Crystal & Space group & System & Method & ΔE_sub [eV] \\
\hline
Rb2LiAlH6 & Fm-3m & Ba substituting for Rb, 1 in 8 & PET-OMat-S (machine-learned potential) & -0.91 \\